First-principles data

[r²SCAN+D3(BJ)] ScTi₂As in Cmcm: formation energy per atom = -0.78 eV atom⁻¹
[SOGGA] Ag₂Sn₃GeTe₆ in C2/m (remark: doubtful: it includes the strain energy of another functional's geometry): formation energy per atom = -0.17 eV atom⁻¹
[GGA-PBEsol] Y₂Pt₃PdCd₂ in P3m1: formation energy per atom = -0.82 eV atom⁻¹
[BEEF-vdW] Ag₃In₂ in P-3m1 (remark: doubtful: it includes the strain energy of another functional's geometry): formation energy per atom = 0.05 eV atom⁻¹
[HSE06 hybrid DFT] Ti3Ge in Pm-3n (remark: doubtful: it includes the strain energy of another functional's geometry): formation energy per atom = -0.40 eV atom⁻¹
[MS1] Ti₄NbCu₃ in P4/mmm (remark: doubtful: it includes the strain energy of another functional's geometry): formation energy per atom = -0.08 eV atom⁻¹
[r²SCAN+D3(BJ)] CdSn₂ZnO₄ in Imm2: formation energy per atom = -1.23 eV atom⁻¹
[GGA-PBEsol] Pb₃CdS₄ in Pmn2₁: formation energy per atom = -0.52 eV atom⁻¹
[vdW-DF2] InGaSb₂ in P3m1: formation energy per atom = -0.12 eV atom⁻¹
[HSE06 hybrid DFT] KNaSrCaBr₆ in R3: formation energy per atom = -2.12 eV atom⁻¹
[r2SCAN meta-GGA] SrPdNiGa₅ in Imm2: formation energy per atom = -0.51 eV atom⁻¹
[PET-OMat-S (machine-learned potential)] YAgCuZn in F-43m: formation energy per atom = -0.20 eV atom⁻¹